compound, system, method, remark, (+4/+3) charge transition level above the VBM of amorphous Al₂O₃ [eV]
an O vacancy with added NH near the interface of amorphous Al2O3 on amorphous SiO2, 1.2 Å into the amorphous Al2O3 from interface 1, HISS, one site in one model; the glass itself may hold the carrier; the passivant doesn't stay bonded at the defect; an unsure charge correction; the same calculation in HSE06 missed its lab check, 0.48